When 2H-copper indium oxide is calculated with SevenNet-l3i5 (machine-learned potential), the energy relative to the P4mm structure is -377.0 meV/atom.
We ran PET-OMat-S (machine-learned potential) on Zn7S4Se3 [#160] (+1.5% biaxial strain in (0001), no Poisson relaxation) and found that its energy relative to the unstrained cell is 4.470 meV/atom and its mean in-plane stress, positive in tension is 2.133 GPa.
When TiCoPtAl [P4mm] is calculated with PBEsol, the formation energy is -0.71 eV/atom.
We ran PBEsol on an isolated sheet of CdNiTiTe4 and found that its calculated band gap is 0.00 eV.